Calculated properties

r²SCAN with HSE06 band edges gives Ta on AlGaAs2(110) (remark: this method failed a lab check: a barrier's change between two contacts on one III–V crystal; this method failed a lab check: a barrier's change between two nitrides or other such compounds on Si or Ge) a φ_Bn of 0.843 eV and a φ_Bp of 0.896 eV.
HSE06 with r²SCAN's spin-orbit shift gives a bilayer with MgCl2 on top of WSTe a calculated E_g(WSTe) of 1.65 eV and a calculated E_g(MgCl2) of 7.44 eV.
HSE06 with r²SCAN's spin-orbit shift predicts that a bilayer with MoTe2 on top of WSeTe has a calculated E_g(WSeTe) of 1.49 eV and a calculated E_g(MoTe2) of 1.37 eV.
r²SCAN+rVV10 with HSE06 band edges gives a bilayer with LaOCl on top of Cu2WS4 (remark: this method failed a lab check: barrier for holes) an E_v(Cu2WS4) - E_v(LaOCl) of 1.68 eV.
r²SCAN+rVV10 predicts that the Cu(100)/BaSiO3(001) interface has a smallest cross-interface atomic separation of 2.09 Å and an interfacial dipole shift of 2.21 eV.
r²SCAN+rVV10 with HSE06 band edges predicts that a RuB2(001) contact on La2SiO5(10-1) (remark: this method failed a lab check: a barrier's change between two metals on one substrate) has a φ_Bn of 2.32 eV and a φ_Bp of 3.92 eV.
r²SCAN+rVV10 predicts that the YGa2(10-11)/BAs(110) interface (remark: this method failed a lab check: work of separation) has an ideal work of separation of 1.58 J/m².
HSE06 with spin–orbit coupling gives the In0.1875Al0.6875Ga0.125N/AlGaN (Al content 43.75%) heterojunction, pseudomorphic on ZnO(0001) (remark: this method failed a lab check: barrier for holes) an E_v(In0.1875Al0.6875Ga0.125N) - E_v(Al0.4375Ga0.5625N) of -0.143 eV.
r²SCAN+rVV10 gives the Bi2O3(10-1)/Ag2ZnSnS4(001) interface an ideal work of separation of 0.551 J/m², a smallest cross-interface atomic separation of 2.22 Å and an interfacial dipole shift of -0.925 eV.
r²SCAN+rVV10 with HSE06 band edges gives Pm-3m LaMg(100) on Fm-3m LiF(100) (remark: this method failed a lab check: a barrier's change between two metals on one substrate) a φ_Bn of 4.28 eV and a φ_Bp of 7.57 eV.
r²SCAN+rVV10 gives the Sn(100)/AlInAs2(100) [zincblende (110)] interface (remark: this method failed a lab check: work of separation) an ideal work of separation of 0.746 J/m².
r²SCAN+rVV10 with HSE06 band edges gives SrMoO4(001)/GaAs(110), fit 2 an E_v(SrMoO4) - E_v(GaAs) of -3.93 eV and an E_c(SrMoO4) - E_c(GaAs) of -0.0581 eV.
r²SCAN+rVV10 predicts that the Ti2InN(0001)/SrIn2P2(0001) interface has a smallest cross-interface atomic separation of 2.80 Å and an interfacial dipole shift of 0.315 eV.
r²SCAN+rVV10 with HSE06 band edges gives GaS monolayer contacted by NbS2 (remark: this method failed a lab check: a barrier's change between two contacts, against spectra) a φ_Bn of 2.42 eV and a φ_Bp of 0.858 eV.
r2SCAN gives the (100) face of xenotime-type scandium phosphate an ionisation energy of 7.9 eV.
r²SCAN+rVV10 with HSE06 band edges gives P-3m1 BaMg2P2(0001) on Fd-3m Si(110), fit 3 an E_v(BaMg2P2) - E_v(Si) of -0.559 eV and an E_c(BaMg2P2) - E_c(Si) of 0.0813 eV.